niobium arsenide [#109] | HSE06@PBE | calculated HOMO-LUMO energy gap ΔE_HL: 0.027 eV
CaBe2AsP [C2/m] | GGA-PBE | calculated density: 3.228 g/cc | mean NN distance: 2.390 Å | lattice parameter along the a axis: 14.94 Å | cell parameter along the b axis: 3.809 Å | cell parameter along the c axis: 6.603 Å | interaxial angle β in the conventional cell: 116.1 deg
ordered Sn₀.₅Si₀.₅O₂ [#65] | GGA-PBEsol | bulk modulus B_0: 241 GPa
HfNi2Si2 [I4/mmm], (100) surface, 5.6 Å film | GGA-PBE | mean NN distance: 2.347 Å | z_max − z_min of the slab's atomic positions: 4.193 Å | closest atom–atom distance: 2.204 Å